According to r²SCAN, neutral S_Br in a sheet of ZrSHBr (48-atom supercell) has a net μ_spin per cell of 1 Bohr magnetons and a maximum local spin moment of 0.063 Bohr magnetons.
At the HSEsol level, Fe6Co4PdNi (P4mm, #99) (remark: doubtful: the cell isn't fully relaxed) shows an average DOS within approximately ±0.4 eV of the Fermi level of 0.291 states/eV per atom, a spin polarisation of the electronic states near the Fermi level of -27.81 % and a maximum local spin moment of 3.434 Bohr magnetons.
According to GGA-PBEsol, a (001) film of WCr (about 12 Å thick, with V for the outermost W) (remark: doubtful) has an avg. NN distance r_NN of 2.518 angstrom, a vertical distance between the top and bottom atoms of 9.941 angstrom and a first-neighbor distance from a substitutional site to the film's host atoms of 2.468 angstrom.
At the r2SCAN+rVV10 level, Al_Si (site 2 of 4) in RuSi4P4 (P1, #1) (1 out of 16) shows a ΔE_sub of 0.81 eV.
According to HSE, the (110) face of TiVZn4 (P4/mmm, #123) (slab thickness = 5.8 Å) has a calculated band gap E_g of 0.00 eV.
At the r²SCAN level, Co5GaBC (Imm2, #44) (remark: doubtful) shows a bulk modulus of 202 GPa.
At the r²SCAN level, Ag substituting for Au in V5Au (Cmmm) (1 in 4) shows a ΔE_sub of 1.23 eV.
According to r²SCAN, Te_Sb (next to 4 In) in In4AlAs3Sb2 (R3m, #160) (1 out of 8) has a ΔE_sub of 0.00 eV.
According to DFT-LDA, the (110) surface of Zr5C2N3 (I4/mmm) (4.6 Å film) has a WF of 2.97 eV.
According to DFT-LDA, In_Si in Cr3Si-type trimolybdenum silicide (1 out of 8) (remark: doubtful: it includes the strain energy of another functional's geometry) has a ΔE_sub of 2.04 eV.
According to optB88-vdW, Nb substituting for Hf in HfZr2SnSe8 (P-3m1) (1 in 4) (remark: doubtful) has a net μ_spin per cell of 1 Bohr magnetons.
At the BLYP level, a (10-10) film of La3RuIn (about 13 Å thick (on the ordered crystal's own axes), with Sc for the outermost La) shows an average DOS within approximately ±0.2 eV of the Fermi level of 0.855 states/eV per atom.